Within DFT (PBEsol), Ba2GaSbO6 [#225] is found to have a mean atomic volume of 13 Å³/atom.

Cs2InSb [#11] (+0.5% uniaxial deformation along [010]) was studied in PET-OMAD-S (machine-learned potential), where its mean atomic volume equals 47 Å³/atom.

MnZnF4 [P-1] was studied in DFT (PBEsol) (remark: not the ground state), where its mean atomic volume equals 12 Å³/atom.

Within PET-MAD-S 1.6 (machine-learned potential), Cd3BeSe4 [R3m] is found to have a mean atomic volume of 26 Å³/atom.